α-cristobalite SiO2(101) with 4.9 single silanols per nm², etch step (*O)3ZrF + HF(g) → (*O)2ZrF2···*OH (HF adding across the Zr-O back bond; Zr in place of the reacting Si atom), 1.63 nm² cell
functional: r2SCAN+rVV10
remark: this method missed its lab check on barriers; a lower path may exist
transition-state energy (relative to the separated reactants): -0.54 eV
reverse barrier: 0.41 eV

bare (0001) face of ruthenium, reaction SiH3(NiPr2) → SiH3* + NiPr2* (SiH3(NiPr2) = (diisopropylamino)silane) at a full inhibitor layer of butanethiol (bound by BuSH → C4H9S* + ½ H2; 5.7 per nm²), 1.57 nm² cell
functional: rev-vdW-DF2//r2SCAN+rVV10
remark: not checked against measurements; from a constrained structure, not a true saddle; the inhibitors move aside, over an unknown barrier
transition-state energy (relative to the separated reactants): 5.46 eV
activation barrier (from the adsorbed state): 5.79 eV
shift of the transition-state energy by the inhibitor (inhibited less uninhibited surface, each at its best site): 7.85 eV